Calculated properties

Compound	Space group	System	Method	Remark	Result
La5ZnPb3	P63/mcm	neutral Pb-on-Zn antisite, 36-atom cell	r²SCAN	-	mean outward shift of the defect site's first shell of neighbours 0.017 Å; largest shift of a host atom 0.053 Å
hexagonal CaPd₂Ga₃	P6/mmm	neutral Pd-site vacancy (VPd), 36-atom host supercell	r²SCAN	-	mean outward shift of the defect site's first shell of neighbours -0.047 Å; largest shift of a host atom 0.104 Å
TiPbO4	I41md	neutral Ti vacancy, 24-atom cell	r²SCAN	-	mean outward shift of the defect site's first shell of neighbours 0.230 Å; largest shift of a host atom 0.460 Å
tetragonal Y₂Au₃AgGa₄	P4̄m2	neutral Au-on-Y antisite (AuY), 30-atom host supercell	r²SCAN	-	mean outward shift of the defect site's first shell of neighbours 0.017 Å; largest shift of a host atom 0.187 Å
tetragonal NiAlS₂	I4̄2d	neutral S-site vacancy (VS), 32-atom host supercell	r²SCAN	-	mean outward shift of the defect site's first shell of neighbours -0.687 Å; largest shift of a host atom 0.928 Å
Pb4Sn3Se2Te5	Cm	neutral Sn vacancy (site 3 of 3), 42-atom cell	GGA-PBEsol	-	mean outward shift of the defect site's first shell of neighbours 0.073 Å; largest shift of a host atom 0.181 Å
HfZr3Zn8	P3m1	neutral Zn vacancy (site 2 of 4), 36-atom cell	r²SCAN	doubtful: the result may have an error that comes from the set-up or the analysis	mean outward shift of the defect site's first shell of neighbours -0.041 Å
triclinic CrSi₄P₄	P1	neutral Si-site vacancy (VSi) (site 4 of 4), 36-atom host supercell	GGA-PBEsol	-	mean outward shift of the defect site's first shell of neighbours -0.135 Å; largest shift of a host atom 0.494 Å
tetragonal MoCo₃	I4/mmm	neutral Co-on-Mo antisite (CoMo), 32-atom host supercell	r²SCAN	-	mean outward shift of the defect site's first shell of neighbours -0.053 Å; largest shift of a host atom 0.063 Å
tetragonal Ti₅Ru₃CoCu₃	P4mm	neutral Ru-site vacancy (VRu) (site 2 of 3), 48-atom host supercell	r²SCAN	-	mean outward shift of the defect site's first shell of neighbours -0.018 Å; largest shift of a host atom 0.092 Å
orthorhombic Nb₂Rh₃Ni₃	Pmmm	neutral Rh-on-Ni antisite (RhNi) (next to 4 Nb, 4 Ni and 4 Rh), 32-atom host supercell	r²SCAN	-	mean outward shift of the defect site's first shell of neighbours 0.028 Å; largest shift of a host atom 0.044 Å
orthorhombic InCu₃Ga₄O₈	Pmm2	neutral O-site vacancy (VO) (site 2 of 4), 32-atom host supercell	r²SCAN	-	mean outward shift of the defect site's first shell of neighbours -0.040 Å; largest shift of a host atom 0.152 Å